1. orthorhombic HfO2 (space group Pca21), Ta substitutional on Hf, charge -1, spin 1, about C1 symmetry, nucleus: Hf with 7 O at 2.05 to 2.26 Å, 3.51 Å from the atom with the most spin: HSE06 (remark: hardly checked against measurements for such a metal; the electron may be partly the host's own; the isotropic part lacks core polarization) Hf-177 isotropic HFCC 5.60 MHz, ¹⁷⁷Hf dipolar HFC A_dip (A∥ = A_iso + 2A_dip) 0.22 MHz